When Au1 Ca1 Ga1 (Pnma) is calculated with r2SCAN, the total magnetic moment per atom is 0.00 μ_B/atom.